Q: What does HSE06 on r2SCAN geometries give for an H that isn't a hydroxyl's at an O vacancy holding two H (charge +1; with one electron trapped on metals) in amorphous InGaZnO4 of low density (4.75 g/cm³) (remark: not checked against measurements; a learned potential made the glass; such forms are almost never the stable ones; some sites aren't minima in HSE06)?
A: The ⟨a_iso(¹H)⟩ over 4 sites is 82 MHz, the A_iso(¹H) (min. of 4 sites) is 3 MHz, the highest ¹H isotropic hyperfine coupling A_iso among 4 sites is 263 MHz and the spread (1 s.d.) of the isotropic hyperfine constant a_iso of ¹H among 4 sites is 124 MHz.

Q: What does r2SCAN give for an H atom (neighbours Zn at 1.86 Å (which has 4 O), Ga at 1.94 Å (4 O), Ga at 2.19 Å (4 O); nearest O at 2.13 and 2.16 Å) with the most spin in its sphere at interstitial H (charge 0; as H on metal; nearest metals Zn at 1.9 Å, Ga at 1.9 Å, Ga at 2.2 Å, Ga at 2.9 Å and Zn at 2.9 Å) in amorphous GaZnO_x (Ga/Zn = 5/1) (remark: a learned potential made the glass; this form is never the stable one in HSE06)?
A: The isotropic ¹H HFCC is 1068 MHz, the principal ¹H hyperfine coupling constant of least magnitude is 1062 MHz, the principal ¹H hyperfine coupling constant of intermediate magnitude is 1066 MHz and the ¹H A-tensor principal value (largest by absolute value) is 1075 MHz.

Task: estimate the HSE06 on r2SCAN geometries result for an H atom (neighbours Zn at 1.65 Å (which has 3 O), Zn at 1.82 Å (4 O), In at 2.43 Å (5 O); nearest O at 2.50 and 2.65 Å) at an O vacancy holding one H (charge 0; as H on metal; the missing O was bonded to 1 In, 1 Ga and 1 Zn; nearest metals Zn at 1.8 Å, Ga at 1.8 Å, In at 2.5 Å, Ga at 3.1 Å and Zn at 3.2 Å) in amorphous In-Ga-Zn oxide (In:Ga:Zn = 1:3:2) (remark: not checked against measurements; a learned potential made the glass; this form is never the stable one in HSE06).
Answer: isotropic ¹H HFCC 101 MHz, principal ¹H hyperfine coupling constant of least magnitude 97.0 MHz, principal ¹H hyperfine coupling constant of intermediate magnitude 98.0 MHz and ¹H A-tensor principal value (largest by absolute value) 109 MHz

Q: What does HSE06 on r2SCAN geometries give for an H atom (nearest O at 0.996 and 2.70 Å; its O has Ga at 1.91 Å (which has 5 O), Ga at 2.02 Å (6 O), Ga at 2.33 Å (5 O)) at interstitial H (charge 0; as a hydroxyl; nearest metals Ga at 2.1 Å, Ga at 2.5 Å, Ga at 2.6 Å, Ga at 3.0 Å and Ga at 3.0 Å) in Ga₂O₃ in the amorphous state (remark: not checked against measurements; a learned potential made the glass; it may ionize in a larger cell; this form is never the stable one in HSE06)?
A: The isotropic ¹H HFCC is -6 MHz, the principal ¹H hyperfine coupling constant of least magnitude is -27.2 MHz, the principal ¹H hyperfine coupling constant of intermediate magnitude is -30.9 MHz and the ¹H A-tensor principal value (largest by absolute value) is 40.2 MHz.

Task: estimate the r2SCAN result for an H atom (neighbours Zn at 1.64 Å (which has 3 O), Zn at 1.78 Å (4 O); nearest O at 2.73 and 2.73 Å) at an O vacancy holding one H (charge 0; as H on metal; the missing O was bonded to 1 Ga and 2 Zn; nearest metals Ga at 1.8 Å, Zn at 1.9 Å, Zn at 2.1 Å, Zn at 3.2 Å and Zn at 3.2 Å) in amorphous In-Ga-Zn oxide (In:Ga:Zn = 1:1:4) (remark: not checked against measurements; a learned potential made the glass; this form is never the stable one in HSE06).
Answer: isotropic ¹H HFCC 82.1 MHz, principal ¹H hyperfine coupling constant of least magnitude 78.5 MHz, principal ¹H hyperfine coupling constant of intermediate magnitude 79.3 MHz and ¹H A-tensor principal value (largest by absolute value) 88.5 MHz

Q: What does r2SCAN give for an H atom (neighbours Ga at 1.78 Å (which has 4 O); nearest O at 1.94 and 2.50 Å) at interstitial H (charge 0; as H on metal; nearest metals Ga at 1.8 Å, Zn at 2.6 Å, Zn at 2.7 Å, Ga at 2.7 Å and In at 3.1 Å) in amorphous In-Ga-Zn oxide (In:Ga:Zn = 5:1:6) (remark: a learned potential made the glass; this form is never the stable one in HSE06)?
A: The isotropic ¹H HFCC is 897 MHz, the principal ¹H hyperfine coupling constant of least magnitude is 889 MHz, the principal ¹H hyperfine coupling constant of intermediate magnitude is 897 MHz and the ¹H A-tensor principal value (largest by absolute value) is 904 MHz.

Q: What does r2SCAN give for an H atom (neighbours Zn at 2.05 Å (which has 3 O); nearest O at 2.64 and 2.89 Å; H at 0.764 Å) at an O vacancy holding two H (charge +1; as H2; the missing O was bonded to 2 Ga and 2 Zn; nearest metals Ga at 1.9 Å, Zn at 2.4 Å, Zn at 3.0 Å, Zn at 3.0 Å and Ga at 3.1 Å) in amorphous Ga-Zn oxide (Ga:Zn = 1:1) (remark: not checked against measurements; a learned potential made the glass; this form is never the stable one in HSE06)?
A: The isotropic ¹H HFCC is -10.1 MHz, the principal ¹H hyperfine coupling constant of least magnitude is 3.1 MHz, the principal ¹H hyperfine coupling constant of intermediate magnitude is -16.5 MHz and the ¹H A-tensor principal value (largest by absolute value) is -17.1 MHz.

Task: estimate the LAK on r2SCAN geometries result for an H atom (neighbours Zn at 1.77 Å (which has 4 O), Zn at 1.81 Å (5 O), Zn at 1.94 Å (4 O); nearest O at 2.25 and 2.30 Å) with the most spin in its sphere at interstitial H (charge 0; as H on metal; nearest metals Zn at 1.8 Å, Zn at 1.8 Å, Zn at 1.9 Å, Zn at 2.8 Å and In at 3.2 Å) in amorphous InZnO_x (In/Zn = 1/2) (remark: a learned potential made the glass; this form is never the stable one in HSE06).
Answer: isotropic ¹H HFCC 729 MHz, principal ¹H hyperfine coupling constant of least magnitude 728 MHz, principal ¹H hyperfine coupling constant of intermediate magnitude 730 MHz and ¹H A-tensor principal value (largest by absolute value) 731 MHz

Task: estimate the r2SCAN result for an H atom (neighbours In at 1.87 Å (which has 5 O), In at 2.14 Å (4 O); nearest O at 2.56 and 2.77 Å) at an O vacancy holding one H (charge 0; as H on metal; the missing O was bonded to 3 In; nearest metals In at 2.1 Å, In at 2.1 Å, In at 3.1 Å, In at 3.7 Å and Ga at 3.7 Å) in amorphous In-Ga-Zn oxide (In:Ga:Zn = 10:1:1) (remark: not checked against measurements; a learned potential made the glass; it may ionize in a larger cell; this form is never the stable one in HSE06).
Answer: isotropic ¹H HFCC 13.7 MHz, principal ¹H hyperfine coupling constant of least magnitude 13.0 MHz, principal ¹H hyperfine coupling constant of intermediate magnitude 13.3 MHz and ¹H A-tensor principal value (largest by absolute value) 14.7 MHz

Task: estimate the LAK on r2SCAN geometries result for an H that isn't a hydroxyl's at interstitial H (charge 0; with a neutral H atom or a hole on O) in amorphous InZnO_x (In/Zn = 2/1) (remark: a learned potential made the glass; such forms are almost never the stable ones; most sites ionize in HSE06).
Answer: ⟨a_iso(¹H)⟩ over 4 sites 823 MHz, A_iso(¹H) (min. of 4 sites) 745 MHz, highest ¹H isotropic hyperfine coupling A_iso among 4 sites 957 MHz and spread (1 s.d.) of the isotropic hyperfine constant a_iso of ¹H among 4 sites 94 MHz

Task: estimate the HSE06 on r2SCAN geometries result for an H atom (neighbours Zn at 1.67 Å (which has 3 O), In at 2.14 Å (5 O); nearest O at 2.39 and 2.71 Å) at an O vacancy holding one H (charge 0; as H on metal; the missing O was bonded to 3 In and 1 Zn; nearest metals In at 1.9 Å, Ga at 1.9 Å, In at 2.5 Å, In at 3.0 Å and Zn at 3.0 Å) in non-crystalline In–Ga–Zn oxide with [In]:[Ga]:[Zn] = 4:1:1 (remark: not checked against measurements; a learned potential made the glass; the structure isn't a minimum in HSE06; it may ionize in a larger cell; this form is never the stable one in HSE06).
Answer: isotropic ¹H HFCC 85 MHz, principal ¹H hyperfine coupling constant of least magnitude 81.0 MHz, principal ¹H hyperfine coupling constant of intermediate magnitude 82.0 MHz and ¹H A-tensor principal value (largest by absolute value) 90.0 MHz

Q: What does LAK on r2SCAN geometries give for an H atom (neighbours Ga at 1.55 Å (which has 3 O); nearest O at 2.81 and 2.82 Å) at an O vacancy holding two H (charge +1; as two H on metals; the missing O was bonded to 1 In and 2 Ga; nearest metals Ga at 1.8 Å, In at 2.4 Å, In at 3.1 Å, Ga at 3.3 Å and Ga at 3.4 Å) in amorphous InGaO_x (In/Ga = 1/2) (remark: a learned potential made the glass; this form is never the stable one in HSE06)?
A: The isotropic ¹H HFCC is 21.9 MHz, the principal ¹H hyperfine coupling constant of least magnitude is 19.7 MHz, the principal ¹H hyperfine coupling constant of intermediate magnitude is 20.2 MHz and the ¹H A-tensor principal value (largest by absolute value) is 25.7 MHz.

Q: What does LAK on r2SCAN geometries give for an H atom (neighbours Ga at 1.68 Å (which has 4 O), Ga at 1.68 Å (4 O); nearest O at 2.39 and 2.55 Å) at an O vacancy holding one H (charge 0; as H on metal; the missing O was bonded to 3 Ga; nearest metals Ga at 1.5 Å, Ga at 2.0 Å, Ga at 2.7 Å, Zn at 2.8 Å and Zn at 3.4 Å) in amorphous GaZnO_x (Ga/Zn = 2/1) (remark: not checked against measurements; a learned potential made the glass; this form is never the stable one in HSE06)?
A: The isotropic ¹H HFCC is 6.7 MHz, the principal ¹H hyperfine coupling constant of least magnitude is 5.2 MHz, the principal ¹H hyperfine coupling constant of intermediate magnitude is 5.9 MHz and the ¹H A-tensor principal value (largest by absolute value) is 9.2 MHz.

Q: What does HSE06 on r2SCAN geometries give for an H atom (neighbours Ga at 1.67 Å (which has 3 O), In at 2.09 Å (4 O), In at 2.43 Å (5 O); nearest O at 2.52 and 2.60 Å) at an O vacancy holding one H (charge 0; as H on metal; the missing O was bonded to 3 In and 1 Ga; nearest metals In at 2.0 Å, Ga at 2.1 Å, In at 2.2 Å, In at 2.3 Å and Zn at 3.2 Å) in amorphous In-Ga-Zn oxide (In:Ga:Zn = 3:1:2) (remark: not checked against measurements; a learned potential made the glass; it may ionize in a larger cell; this form is never the stable one in HSE06)?
A: The isotropic ¹H HFCC is 98 MHz, the principal ¹H hyperfine coupling constant of least magnitude is 92.0 MHz, the principal ¹H hyperfine coupling constant of intermediate magnitude is 94.0 MHz and the ¹H A-tensor principal value (largest by absolute value) is 108 MHz.

Task: estimate the HSE06 on r2SCAN geometries result for an H atom (neighbours Zn at 1.82 Å (which has 4 O), In at 2.11 Å (5 O), In at 2.16 Å (5 O), In at 2.38 Å (4 O); nearest O at 2.50 and 2.54 Å) at an O vacancy holding one H (charge 0; as H on metal; the missing O was bonded to 3 In and 1 Zn; nearest metals Zn at 2.1 Å, In at 2.1 Å, In at 2.2 Å, In at 2.4 Å and In at 3.4 Å) in amorphous In-Zn oxide (In:Zn = 5:1) (remark: not checked against measurements; a learned potential made the glass; it may ionize in a larger cell; this form is never the stable one in HSE06).
Answer: isotropic ¹H HFCC 21.3 MHz, principal ¹H hyperfine coupling constant of least magnitude 19.8 MHz, principal ¹H hyperfine coupling constant of intermediate magnitude 20.3 MHz and ¹H A-tensor principal value (largest by absolute value) 23.9 MHz

Task: estimate the HSE06 on r2SCAN geometries result for an H atom (neighbours Ga at 2.13 Å (which has 4 O), Ga at 2.17 Å (4 O); nearest O at 1.93 and 2.25 Å) with the most spin in its sphere at interstitial H (charge 0; as H on metal; nearest metals Ga at 2.1 Å, Ga at 2.2 Å, Ga at 2.9 Å, Ga at 2.9 Å and In at 3.1 Å) in amorphous In-Ga oxide (In:Ga = 1:5) (remark: a learned potential made the glass; the structure isn't a minimum in HSE06; this form is never the stable one in HSE06).
Answer: isotropic ¹H HFCC 1111 MHz, principal ¹H hyperfine coupling constant of least magnitude 1104 MHz, principal ¹H hyperfine coupling constant of intermediate magnitude 1111 MHz and ¹H A-tensor principal value (largest by absolute value) 1119 MHz